crystal & system & theory & remark & result \\
\hline
F/Si(100)-(2×1) (1 ML, one F per dimer atom) & O atom (in O2Ru; bonded to Ru) of reacted RuO4 (split into O2Ru (on Si) and 2 × O (on Si)), adsorption density 0.85 nm⁻² & PBEsol ΔSCF on r2SCAN+rVV10 geometries & not checked against measurements; other products may be lower; less sure, as electrons probably drifted into a level that the hole pulls down & O 1s binding energy minus that of O bonded to Ru in gaseous RuO4 -2.89 eV \\
SiO2 on Si(001) under 1.5% biaxial tension & O atom (bonded to 2 Si at 1.63 to 1.70 Å with an angle of 148°; 2.2 Å from the defect's centre; 1.8 Å into the Si from the interface) at a Si vacancy (charge 0; 2.1 Å into the Si from the interface) in a stack & PBEsol ΔSCF on HSE06 geometries & atoms' shifts narrowly missed their lab check; one small model of the interface; atoms move off their sites; includes this model's interface dipole & O 1s chemical shift from the average binding energy in the bulk-like region of the amorphous SiO2 in the absence of the defect -1.84 eV; ΔE_init(O 1s) relative to the mean binding energy inside defect-free a-SiO2 -0.20 eV; final-state contribution to the O 1s core-level shift relative to the mean line inside defect-free amorphous SiO2 -1.64 eV \\
amorphous gallium-zinc oxide (1:1 Ga:Zn) & O atom (neighbours Ga at 1.82 Å (which has 4 O), Ga at 1.83 Å (4 O), Zn at 2.05 Å (3 O); 2.93 Å from the defect) at an O vacancy holding two H (charge 0; as two H on metals; the missing O was bonded to 2 Ga and 1 Zn; nearest metals Ga at 1.7 Å, Ga at 2.0 Å, Zn at 2.4 Å, Zn at 3.0 Å and Zn at 3.3 Å) & LAK ΔSCF on r2SCAN geometries & not checked against measurements; a learned potential made the glass & O 1s core-level binding energy shift relative to the O average in the defect-free film 0.37 eV \\
amorphous indium-zinc oxide (1:3 In:Zn) & O atom (neighbours In at 2.11 Å (which has 5 O), In at 2.12 Å (6 O), In at 2.13 Å (3 O); 2.67 Å from the defect) at an O vacancy holding one H (charge -1; as H on metal; the missing O was bonded to 2 In and 2 Zn; nearest metals Zn at 2.1 Å, In at 2.2 Å, In at 2.3 Å, Zn at 2.8 Å and Zn at 3.0 Å) & HSE06 ΔSCF on r2SCAN geometries & not checked against measurements; a learned potential made the glass; it may ionize in a larger cell; metals trap two of the electrons, and in HSE06 such forms are almost never as stable as charge +1; without the cell's charged background, about 0.2 eV higher per unit of positive charge & O 1s core-level binding energy shift relative to the O average in the defect-free film -0.28 eV \\
hydroxyl-terminated bixbyite In2O3(111) with 3.4 bridging OH groups per square nanometer & O atom (in C2H3O2; bonded to C, and to In of the surface; one of 2 alike) of the adsorbed product of the step OH* + AcOH → OAc* + H2O, adsorption density 0.56 nm⁻² & HSE06 ΔSCF on r2SCAN+rVV10 geometries & not checked against measurements; the product may have lower forms & O 1s binding energy minus that of O bonded to C in gaseous AcOH -2.10 eV \\
hafnon (hafnium orthosilicate) & O vacancy next to O-site F (V_O–F_O), charge +3, atom: O with 2 Si at 1.70 to 1.72 Å and 2 Hf at 2.35 to 2.52 Å, 1.7 Å from the defect & PBEsol ΔSCF on r2SCAN geometries & such values missed their lab check & E_B(O 1s) − E_B(O 1s, perfect crystal) 2.84 eV \\
amorphous indium-gallium oxide (1:5 In:Ga) & O atom (neighbours Ga at 1.88 Å (which has 4 O), Ga at 1.93 Å (5 O), Ga at 1.95 Å (5 O); 2.73 Å from the defect) at an O vacancy holding two H (charge 0; as two H on metals; the missing O was bonded to 1 In and 2 Ga; nearest metals Ga at 1.6 Å, Ga at 2.1 Å, In at 2.4 Å, Ga at 3.2 Å and Ga at 3.6 Å) & HSE06 ΔSCF on r2SCAN geometries & not checked against measurements; a learned potential made the glass & O 1s core-level binding energy shift relative to the O average in the defect-free film -0.71 eV \\
amorphous indium-zinc oxide (2:1 In:Zn) & O atom (neighbours Zn at 2.02 Å (which has 4 O), In at 2.15 Å (6 O), Zn at 2.16 Å (4 O), In at 2.26 Å (6 O); 3.03 Å from the defect) at interstitial H (charge -1; as H on metal; nearest metals Zn at 1.6 Å, Zn at 2.2 Å, Zn at 2.7 Å, In at 2.8 Å and Zn at 3.0 Å) & LAK ΔSCF on r2SCAN geometries & not checked against measurements; a learned potential made the glass; usually not the lowest form at this charge; includes a lasting rearrangement of the glass; without the cell's charged background, about 0.2 eV higher per unit of positive charge & O 1s core-level binding energy shift relative to the O average in the defect-free film -0.27 eV \\
amorphous gallium-zinc oxide (1:5 Ga:Zn) & O atom (of a hydroxyl; neighbours Zn at 1.94 Å (which has 4 O), Zn at 2.02 Å (4 O), Zn at 2.12 Å (4 O); H at 0.975 Å; 0.97 Å from the defect) at an O vacancy holding two H (charge +2; as one H on metal and a hydroxyl; the missing O was bonded to 1 Ga and 3 Zn; nearest metals Ga at 1.7 Å, Zn at 2.1 Å, Zn at 2.1 Å, Zn at 2.3 Å and Zn at 3.4 Å) & r2SCAN ΔSCF & a learned potential made the glass; without the cell's charged background, about 0.2 eV higher per unit of positive charge & O 1s core-level binding energy shift relative to the O average in the defect-free film 1.81 eV \\
4H-SiC(0001)/Al2O3 interface structure & O atom (bonded to 3 Al at 1.75 to 1.94 Å; 3.4 Å from the defect's centre; 5.0 Å into the amorphous Al2O3 from the interface at the C face (000-1) of 4H-SiC) at an O vacancy (charge 0; 5.3 Å into the amorphous Al2O3 from the interface at the C face (000-1) of 4H-SiC) in a stack & r2SCAN ΔSCF on HSE06 geometries & atoms' shifts narrowly missed their lab check; one small model of the interface & O 1s chemical shift from the average binding energy in the bulk-like region of the amorphous Al2O3 in the absence of the defect -0.79 eV \\
amorphous indium-gallium oxide (2:1 In:Ga) & O atom (of a hydroxyl; neighbours In at 2.19 Å (which has 6 O), In at 2.34 Å (6 O), In at 2.49 Å (6 O); H at 0.979 Å; 0.98 Å from the defect) at interstitial H (charge +1; as a hydroxyl; nearest metals In at 2.5 Å, In at 2.7 Å, In at 2.7 Å, In at 2.8 Å and In at 2.9 Å) & HSE06 ΔSCF on r2SCAN geometries & a learned potential made the glass; without the cell's charged background, about 0.2 eV higher per unit of positive charge & O 1s core-level binding energy shift relative to the O average in the defect-free film 1.20 eV \\
amorphous InGaZnO_x (In/Ga/Zn molar ratio 5/1/6) & O atom (neighbours Zn at 1.94 Å (which has 3 O), Zn at 1.98 Å (4 O), Zn at 1.98 Å (4 O), In at 2.16 Å (5 O); 3.17 Å from the defect) at an O vacancy (charge +2; the missing O was bonded to 1 In and 2 Zn; nearest metals In at 2.2 Å, Zn at 2.7 Å, Zn at 2.8 Å, Zn at 2.8 Å and Zn at 3.0 Å) & r2SCAN ΔSCF & not checked against measurements; a learned potential made the glass; includes a lasting rearrangement of the glass; without the cell's charged background, about 0.2 eV higher per unit of positive charge & O 1s core-level binding energy shift relative to the O average in the defect-free film 0.51 eV \\